Simulation summary

r2SCAN+rVV10 predicts that Ga4SnO8 (P2/m, #10) has a calculated energy band gap of 2.8 eV. r2SCAN predicts that TaPd2Ge3 (I4/mmm, #139) has a calculated energy band gap of 0.0 eV. HSE06 predicts that Li2Mn2Te3 (P-3m1, #164) has a calculated energy band gap of 2.6 eV. r2SCAN predicts that TiRu3B2 (P63/mcm, #193) has a calculated energy band gap of 0.0 eV. PBEsol predicts that La4Co5Ru (C2/m, #12) has a calculated energy band gap of 0.0 eV. HSE06 gives CrSeAt (Pmmn, #59) a calculated energy band gap of 0.6 eV. HSE06 gives Mn3MoO6 (R3, #146) a calculated energy band gap of 2.2 eV. r2SCAN+U gives SrCrO2 (P4/mmm) a calculated energy band gap of 1.1 eV. r2SCAN+U predicts that YNiBO4 (Pnma, #62) has a calculated energy band gap of 3.7 eV. r2SCAN+rVV10 gives CuInO(AsO4) (Pnma, #62) a calculated energy band gap of 1.6 eV. HSE06 predicts that Ag2CuF6 (Pnnn, #48) has a calculated energy band gap of 0.4 eV. Measurements on B2O3 (amorphous) find an optical gap of 7.2 eV (UV absorption edge). PBE0 predicts that B2O3 (P32, #145) has a calculated energy band gap of 11.3 eV. r2SCAN+rVV10 gives Mn2GeTaSe6 (P3, #143) a calculated energy band gap of 0.6 eV. HSE06 gives Ca2HfRuO6 (Cc, #9) a calculated energy band gap of 1.5 eV. r2SCAN gives W2NiC2 (P63/mmc, #194) a calculated energy band gap of 0.0 eV. HSE06 gives CsK6NaGe4Si4 (Pbca, #61) a calculated energy band gap of 2.2 eV. HSE06 gives BeCN2 (Cc, #9) a calculated energy band gap of 4.9 eV. r2SCAN gives MgIn2SiN4 (I-4, #82) a calculated energy band gap of 1.5 eV. r2SCAN+rVV10 gives Mg3Rh2Sb4 (P-3m1, #164) a calculated energy band gap of 0.0 eV. r2SCAN+rVV10 gives Ga2SnO3 (P2/m) a calculated energy band gap of 0.0 eV. HSE06 predicts that AgAu6Zn2Al (P4mm, #99) has a calculated energy band gap of 0.0 eV. GW (G0W0@r2SCAN) gives Sr8Se5S2 (I4/mmm) (start: r²SCAN) a calculated energy band gap of 1.3 eV. r2SCAN+rVV10 gives Be4As2S (P42/nmc) a calculated energy band gap of 1.0 eV. r2SCAN gives Ba2LaBiNi2Ru2O12 (R-3, #148) a calculated energy band gap of 1.1 eV.